{"compound": "Mo2NbW", "space_group": "P2/m, #10", "system": "lattice fixed to that of TaNbMo2", "method": "LDA", "density of states within about 0.2 eV of the Fermi energy [states/eV per atom]": 0.471, "mean Fermi speed [10⁵ m/s]": 7.257}